DFT results

Crystal  System  Theory  Remark  Result
CH2C(CH)O adsorbed on Si-terminated NiSi2(111)  -  r²SCAN+rVV10//rev-vdW-DF2  the same calculation in rev-vdW-DF2 missed its lab check  E<sub>form</sub> (ref. CH<sub>4</sub>(g), H<sub>2</sub>O(g), H<sub>2</sub>(g)) 3.43 eV
one Cl atom replacing one O atom in a-InGaZnO<sub>4</sub> cooled at a rate of 270 K ps⁻¹  n-type limit (E<sub>F</sub> at the CBM), chemical potentials set by ½Cl<sub>2</sub> and ½O<sub>2</sub>, original first shell of the O site: Ga at 1.82 Å, In at 2.14 and 2.32 Å  HISS  a learned potential made the glass; not checked against measurements; one site in one model; includes a lasting rearrangement of the glass  defect formation energy, q = +1 1.70 eV; defect formation energy, q = -1 2.20 eV
Mo(N(CH3)2)(NH) adsorbed on Mo/N-terminated β-Mo2N(001)  -  r²SCAN+rVV10//rev-vdW-DF2  the same calculation in rev-vdW-DF2 missed its lab check  formation energy relative to Mo(s), CH<sub>4</sub>(g), NH<sub>3</sub>(g) and H<sub>2</sub>(g) 0.92 eV
nitrogen incorporated in place of oxygen in an amorphous oxide of In, Ga and Zn in the atomic ratio 2:1:1  O site with O–In bonds of 2.02, 2.06 and 2.12 Å before defect formation, ε<sub>F</sub> at the CBM, μ = ½E(N<sub>2</sub>) and ½E(O<sub>2</sub>)  r²SCAN  a learned potential made the glass; not checked against measurements, and a related check on crystals missed; one site in one model  defect formation energy, q = +1 5.05 eV; defect formation energy, q = -1 4.46 eV
(O<sub>2</sub>)_i in amorphous In–Ga–Zn–O (In:Ga:Zn = 10:1:1)  for E<sub>F</sub> at the CB minimum and a reservoir of O<sub>2</sub> gas, at the edge of a void where it settles at charge 0 as triplet O<sub>2</sub> with a 2.49 Å O–Zn bond, the remaining O having zero metal coordination  r²SCAN  a learned potential made the glass; not checked against measurements, and a related check on crystals missed; without dispersion; one site in one model  defect formation energy, q = 0 0.60 eV
ring-C6 adsorbed on Rh(211)  ring-C6: a ring of bare carbon atoms  optB88-vdW//rev-vdW-DF2  the same calculation in rev-vdW-DF2 missed its lab check  formation energy referenced to gas-phase CH<sub>4</sub> and H<sub>2</sub> 10.41 eV
SiN(ads) on PtSi(011) (b < a < c setting) with outermost Si layer  -  optB88-vdW//rev-vdW-DF2  the same calculation in rev-vdW-DF2 missed its lab check  E<sub>form</sub> (ref. NH<sub>3</sub>(g), SiH<sub>4</sub>(g), H<sub>2</sub>(g)) 0.48 eV
CH<sub>3</sub>C(O)<sub>2</sub>CHC(C)O(ads) on Ru(10-11)  -  r²SCAN+rVV10//rev-vdW-DF2  the same calculation in rev-vdW-DF2 missed its lab check  E<sub>form</sub> (ref. CH<sub>4</sub>(g), H<sub>2</sub>O(g), H<sub>2</sub>(g)) 4.74 eV
Si-terminated HfSi(210) slab with SiHI<sub>2</sub> adsorbed (bulk axes b < c < a)  -  RPBE//rev-vdW-DF2  the same calculation in rev-vdW-DF2 missed its lab check; an adsorbate has partly split  E<sub>form</sub> (ref. HI(g), SiH<sub>4</sub>(g), H<sub>2</sub>(g)) -2.35 eV
C vacancy near the interface of SiO2 on 4H-SiC(11-20)  3.8 Å into the 4H-SiC from interface 1, at a site bonded to 4 Si, Fermi level at the VBM of 4H-SiC, against graphite  HISS  one site in one model; not checked against measurements  formation energy (q = +2) 1.50 eV; formation energy (q = +1) 3.32 eV; formation energy (q = 0) 5.31 eV; formation energy (q = -1) 8.56 eV; formation energy (q = -2) 11.81 eV
CH<sub>2</sub>CHCH adsorbed on the Hf/N-terminated HfN(100) surface  -  r²SCAN+rVV10//rev-vdW-DF2  the same calculation in rev-vdW-DF2 missed its lab check  formation energy referenced to gas-phase CH<sub>4</sub> and H<sub>2</sub> 2.62 eV
CH3NC(CH3)NCH adsorbed on Cu(111)  -  rev-vdW-DF2  this method missed its lab check  E<sub>form</sub> (ref. CH<sub>4</sub>(g), NH<sub>3</sub>(g), H<sub>2</sub>(g)) 5.35 eV
Al(C<sub>2</sub>H<sub>5</sub>)F adsorbate on Al<sub>3</sub>Ta(110), Al-terminated  -  rev-vdW-DF2  this method missed its lab check  formation energy relative to Al(s), CH<sub>4</sub>(g), HF(g) and H<sub>2</sub>(g) -1.00 eV
CH<sub>3</sub>N adsorbate on Mo<sub>5</sub>Si<sub>3</sub>(110), Si-terminated  -  RPBE//rev-vdW-DF2  the same calculation in rev-vdW-DF2 missed its lab check  E<sub>form</sub> (ref. CH<sub>4</sub>(g), NH<sub>3</sub>(g), H<sub>2</sub>(g)) 0.65 eV
PF adsorbed on Ir(111)  -  r²SCAN+rVV10//rev-vdW-DF2  the same calculation in rev-vdW-DF2 missed its lab check  E<sub>form</sub> (ref. HF(g), PH<sub>3</sub>(g), H<sub>2</sub>(g)) -3.06 eV
CH<sub>3</sub>C(C)CH<sub>2</sub>(ads) on Mo(110)  -  RPBE//rev-vdW-DF2  the same calculation in rev-vdW-DF2 missed its lab check  formation energy referenced to gas-phase CH<sub>4</sub> and H<sub>2</sub> 3.68 eV